Simulation summary

product adduct in the gas-phase ligand-exchange reaction of Al(C2H5)3 with BH3 to give AlH(C2H5)2 and BH2CH2CH3, singlet; ωB97M-V//ωB97X-D3(BJ) (remark: not checked against measurements); H(298 K) − ΣH(free reactants, 298 K) -164.3 kJ/mol
the reaction N2H4* → NH2NH* + H* on Ir(111); harmonic transition-state theory on RPBE//rev-vdW-DF2; decadic logarithm of the forward rate coefficient in s⁻¹ at 200 °C 6.8; decadic logarithm of the forward rate coefficient in s⁻¹ at 300 °C 7.8; decadic logarithm of the forward rate coefficient in s⁻¹ at 400 °C 8.5; log10(k_rev/s⁻¹) at 300 °C, per site at unit coverages 5.1; log10 of the reactive sticking coefficient at 300 °C -3.7
Si, vanadium at an interstitial site, charge 0, spin 5/2, about Td symmetry, nucleus: Si with 4 Si at 2.36 Å, 6.09 Å from the atom with the most spin, mean of 24 alike; DD-PBE0 on HSE06 geometries (remark: the ground state is unsure); spin-up minus spin-down electron count in the atom's Voronoi cell 0.010 electrons
hydroxylated α-Al2O3(0001), with 15.3 bridging OH per nm², loss peak (mostly the O-H stretch of OH bonded to two Al; the lower in wavenumber of 2 such) in the infrared difference spectrum (after less before, reacting groups only, field normal to the surface, 20 cm-1 line width) of the step O-H* + MoF6 → O-MoF5* + HF, 1.4 nm² cell; r2SCAN+rVV10 (remark: such values missed their lab check in r2SCAN+rVV10; the product may have lower forms); wave number (harmonic) 3811 cm-1
CV in Fm-3m, H bound to the V vacancy, H next to 5 V, host C displaced off the lattice sites; PBEsol on rescaled r2SCAN geometries (remark: not checked against measurements; run without spin, though r2SCAN would give the crystal moments; the lone vacancy reconstructs, with host C displaced off the lattice sites); vacancy trapping energy of interstitial hydrogen neglecting zero-point energy (positive when trapping is favorable) 2.05 eV; H–vacancy binding energy (relative to interstitial H, positive for attraction, with r2SCAN ZPE correction) 2.19 eV
the transition state of the gas-phase ligand exchange B(CH3)3 + SiH2Cl2 → BCl(CH3)2 + SiH2ClCH3, singlet path; ωB97X-D3(BJ); distance between the Si and C atoms of the bond being made 2.25 Å; forming-bond Si-C Mayer BO 0.43
DB_As + F (As back-bonded to 2 Ga and 1 In) near the Al2O3/In0.5Ga0.5As(110) interface, 0.6 Å into the In0.5Ga0.5As from interface 1, the upper (110) face of In0.5Ga0.5As against Al2O3; r²SCAN (remark: one site in one model; one charge is only metastable; a lower structure may be missing; the passivant doesn't stay bonded at the defect; the defect moves or rebonds away from this site; the same calculation in HSE06 missed its lab check); thermodynamic charge-state transition energy (0/-1) from the valence band top of In0.5Ga0.5As -0.10 eV; thermodynamic charge-state transition energy (0/-2) from the valence band top of In0.5Ga0.5As -0.20 eV; thermodynamic charge-state transition energy (-1/-2) from the valence band top of In0.5Ga0.5As -0.31 eV
hydroxylated wurtzite ZnO(0001) (5.6 bridging OH/nm²) with 1.8 OH/nm² exchanged for Br, 1.08 nm² cell; r2SCAN+rVV10 (remark: a rebuilt layer, which a real surface needn't reach; the polar slab has an unscreened field); modification-induced vacuum level shift, measured against the potential deep inside the slab 1.47 eV
ZrO2 with the monoclinic P21/c structure and 12.5% cationic substitution by Ce, stress-free, one quasi-random Zr28Ce4O64 cell; HSE06 on r2SCAN+rVV10 geometries (remark: not checked against measurements); ΔE_HOMO relative to the polar Pca2_1 phase, aligned at the anions -0.03 eV; conduction band edge relative to that of the polar Pca21 phase, with levels aligned at the anions 0.05 eV
gas-phase reaction Ti(OH)(OMe)3 → Ti(OH)(OMe)2 + OMe; a collision-limit estimate on PBE0-D3(BJ) (remark: not checked against measurements); log10 of the upper limit to the high-pressure-limit rate constant (s⁻¹) at 200 °C -21.8; log10 of the upper limit to the high-pressure-limit rate constant (s⁻¹) at 300 °C -14.5; log10 of the upper limit to the high-pressure-limit rate constant (s⁻¹) at 400 °C -9.5
Ta(CH3)3Cl* + AlH3Cl* -> TaH(CH3)3Cl* + AlH2Cl* on Al-terminated Al3Ta (110); RPBE//rev-vdW-DF2; transition-state energy relative to the separately adsorbed reactants 0.68 eV
α-Ga2O3 in R-3c, substitutional niobium on the gallium site; DD-RSH-CAM; PL band width W(300 K) for hole capture by the +1 state 0.76 eV
bare Cu(111), tricarbonyl(trimethylenemethane)ruthenium adsorbed on a full inhibitor layer of 1,3-dimethylimidazol-2-ylidene (bound by IMe → C5H7N2* + ½ H2; 3.4 per nm²), 1.48 nm² cell, gas at 10 Pa; transition-state theory on r2SCAN+rVV10 (remark: not checked against measurements; with estimated vibrations); log10 of the fractional coverage of physisorbed or chemisorbed intact molecules in equilibrium with the gas at 250 °C, not counting reactions -9.9
Ga0.75Sc0.25N (wurtzite), La content 4.17% of cation sites, stress-free, one quasi-random Ga34Sc12La2N48 cell; r2SCAN+rVV10; effective coordination number of N 3.8; mean bond length of nitrogen atoms 1.987 Å
cubic diamond (C), substitutional gallium atom, charge -1, no free-carrier scattering, 1e20 defects/cm³; r2SCAN + T-matrix and Boltzmann transport (remark: this method missed its lab check on dopants that give free carriers); κ_L at 200 K 935 W m-1 K-1; κ_L at 400 K 500 W m-1 K-1; κ_L at 600 K 432 W m-1 K-1
otherwise H-covered Si(001)-2×1, with one Ga atom just under the site, reaction Si2H6(g) → SiH3* + SiH3* (dissociative adsorption) at the two atoms of one dimer (bare Si and bare Si), 2.36 nm² cell; r2SCAN+rVV10; zero-point energy correction to the activation energy from the adsorbed state -0.06 eV; zero-point correction to E_TS, with the separated reactants as the zero of energy -0.04 eV; ΔZPE_ads before reaction 0.02 eV; difference in zero-point energy between the product and the separated reactants (product minus reactants) 0.03 eV
[SiO2(OH)2]²⁻(aq) + C3H4O4(aq) ⇌ [Si(C3H2O4)(OH)4]²⁻(aq), ligand, in any protonation state: malonate; LC-ωPBE-D3(BJ)/SMD//B3LYP-D4 with no outer waters (remark: not checked against measurements, and ωB97M-V/SMD's mean absolute error on binding constants is 8.1 log units); log K_eq at 25 °C 20.4
Al2Y in Fd-3m, yttrium-site vacancy; GGA-PBEsol (remark: the same calculation in r2SCAN missed its lab check on diffusion in compounds); effective defect formation energy in the stoichiometric compound at 300 °C 1.90 eV
amorphous multicomponent oxide with In, Ga and Zn cations in a mole ratio of 2:1:1, O atom (bonded to 3 In and 1 Zn; 3.19 Å from the defect) at an O vacancy holding one H (charge -1; as H on metal; the missing O was bonded to 1 Ga and 2 Zn; nearest metals Zn at 1.6 Å, Ga at 1.6 Å, Zn at 2.2 Å, Zn at 2.6 Å and In at 3.3 Å); r²SCAN (remark: not checked against measurements; a learned potential made the glass; the structure isn't a minimum in HSE06; it may ionize in a larger cell; metals trap two of the electrons, and in HSE06 such forms are almost never as stable as charge +1; without the cell's charged background, about 0.2 eV higher per unit of positive charge; with the core hole its sign may differ); initial-state O 1s binding energy relative to the average for oxygen in the defect-free film -0.64 eV; ΔE_B(O 1s, initial state) with respect to the same site in the defect-free cell -0.39 eV
single Ir atom on suspended pristine single-layer 1H-WSe2, 4% biaxial tension applied; rev-vdW-DF2 on r2SCAN+rVV10 geometries (remark: not checked against measurements; a trap on the path costs more to leave); out-of-plane migration barrier through the layer from the landing site 0.00 eV
monoclinic ZrO2, space group P21/c, doped with gallium (6.25% of cation sites) and containing 1.56% compensating oxygen vacancies, clamped to the polar phase's (001) plane at 0% biaxial strain, in its own lowest orientation, one quasi-random Zr30Ga2O63 cell; GGA-PBEsol (remark: not checked against measurements); shortest lattice parameter of the pseudocubic cell 5.041 Å; intermediate pseudocubic lattice constant 5.247 Å; longest edge of the pseudocubic cell 5.291 Å
amorphous In-Ga oxide (In:Ga = 3:1), O atom (of those within 4 Å) whose 1s level changes most at an O vacancy (charge +2); LAK with a full core hole on r2SCAN geometries (remark: such values missed their lab check; a learned potential made the glass; some sites include a lasting rearrangement of the glass); O K-edge XAS onset energy averaged over the 4 sites coordinated by 4 In (at a cross section of 0.25 Mb, broadened by 1 eV, aligned to the experimental ZnO peak) 531.09 eV; center of gravity of the O K-edge absorption from 528 to 548 eV (mean of 16 sites, 1 eV broadening, energy scale calibrated to the measured ZnO peak) 538.33 eV; min E_centroid across 16 sites for O K-edge XAS (528–548 eV, 1 eV broadening, calibrated on the measured ZnO peak) 537.69 eV; highest O K-edge XAS centroid among 16 sites (528–548 eV window, 1 eV broadening, aligned to the experimental peak of ZnO) 538.74 eV; dispersion (1 s.d.) of oxygen K-edge X-ray absorption centroids across 16 sites 0.23 eV; centroid of the O K-edge X-ray absorption spectrum from 528 to 548 eV, broadened by 1 eV, aligned to the experimental peak of ZnO and averaged over the 5 O sites coordinated by 2 In and 1 Ga 538.32 eV
substitutional I on the N site (I_N) in freestanding monolayer h-BN; r2SCAN+rVV10 (remark: a further charge may be stable); stable charge state at midgap Fermi level 0.00 e
CuAu-type As2GaIn, arsenic-site vacancy, In and Ga in alternate (001) planes (the real alloy is mostly random), charge +1, atom: In with 3 As at 2.68 to 2.75 Å and 1 In at 3.04 Å, 2.1 Å from the defect; r2SCAN ΔSCF (remark: such values missed their lab check, which had only other elements; one k-point can split like atoms by about 0.3 eV); change in indium 3d binding energy from its perfect-crystal value 0.13 eV; initial-state In 3d binding-energy shift with respect to the pristine crystal 0.24 eV; final-state contribution to the In 3d core-level shift relative to the perfect crystal -0.11 eV
gaseous Ta(NEt2), name: (diethylamido)tantalum; ωB97M-V//ωB97X-D3(BJ); 2S+1 (ground state) 3
gaseous P(OH)2⁻, triplet, in loosely held pieces, anion of: dihydroxophosphorus; ωB97X-D3(BJ) (remark: a ground state's spin is unsure); Hirshfeld atomic charge of P -0.41 e; P Hirshfeld spin population 1.57
OH-covered 4H-SiC (0001) face (one OH per topmost silicon atom), Al atom (bonded to 2 C and Cl, and to O of the surface) of intact adsorbed AlMe2Cl, coverage 1.02 per nm²; PBEsol ΔSCF on r2SCAN+rVV10 geometries (remark: not checked against measurements; an idealized termination); ΔBE(Al 2p3/2) vs. Al bonded to 2 C and Cl in AlMe2Cl(g) -2.38 eV
InGaZnO4 in P2/m, W on In's site next to a vacancy of Zn, Ga and Zn ordered in rows, charge +2, spin 1/2, on the In site with 6 O at a mean 2.19 Å, about C1 symmetry, nucleus: O with 1 Ga at 1.87 Å and 1 Zn at 2.00 Å, with the most spin; DD-PBE0 on HSE06 geometries (remark: not fully relaxed); isotropic hyperfine parameter a for ¹⁷O -45.1 MHz; anisotropic ¹⁷O hyperfine coupling constant b (A∥ = a + 2b) -129 MHz; oxygen-17 quadrupole coupling constant (QCC) -14.3 MHz; spin-up minus spin-down electron count in the atom's Voronoi cell 0.866 electrons
quartz-type GeO2, germanium-site vacancy, charge -3, spin 1/2, about C1 symmetry, nucleus: Ge with 4 O at 1.73 to 1.77 Å, 1.77 Å from the atom with the most spin; DD-PBE0 on HSE06 geometries (remark: this charge is never the stable one); ⁷³Ge quadrupolar coupling constant 9.94 MHz; spin-up minus spin-down electron count in the atom's Voronoi cell -0.007 electrons
AlNi in Pm-3m, tin diffusing by the vacancy mechanism, on Al's site, paired with a vacancy of Al; RPBE on r2SCAN geometries (remark: the same calculation in r2SCAN missed its lab check; an upper bound); extrinsic diffusion activation energy (fixed vacancy concentration) 1.46 eV
clean β2(2×4)-reconstructed GaAs(001), reaction Ga(CH3)3(g) → Ga(CH3)2* + CH3* (dissociative adsorption) at the two atoms of one dimer (bare As and bare As), the dimer is a top one, 2.55 nm² cell; HSE06-D3(BJ)//r2SCAN+rVV10 (remark: r2SCAN+rVV10 missed its lab check on barriers; a barrierless path may exist); E_a from the adsorbed state 1.37 eV; transition-state energy relative to the separated reactants 0.61 eV; reverse reaction barrier 2.08 eV; overall activation energy, largest rise from any state to a later one 1.37 eV
interstitial H atom in the vicinity of the a-Al2O3/a-InGa3Zn2O8 interface, 1.9 Å into the amorphous Al2O3 from interface 1, bonded to 1 O at charge +1, bonded to 1 Ga at charge -1, Fermi level at the VBM of amorphous InGa3Zn2O8, against H2 molecules; r²SCAN (remark: one site in one model; not checked against measurements); E_f (q = +1) -2.00 eV